[HSEsol] ScSe2, film, in (001) orientation,, ca. 10 Å thick, outermost selenium exchanged for sulfur: electron affinity = 4.23 eV
[rVV10] Ca2HgBr6 [C2/m], freestanding sheet, 2 layers thick: electron affinity = 5.30 eV
[LDA] KLiCu2Cl4 [I222], (001) surface, 8.0 Å film: electron affinity = 3.14 eV
[LDA] Rb2AgCl7 [C2/m], (100) slab, 10.0 Å thick film: electron affinity = 5.42 eV